Computed values

formula, space group, case, theory, energy relative to the unstrained cell [meV/atom], "uniaxial stress, positive in tension [GPa]"
SnZn₃Hf₄O₁₂ (tin zinc hafnium oxide), Im3̄, [110] axis strained uniaxially by +1.6%, DFT-PBEsol, 1.819, 3.282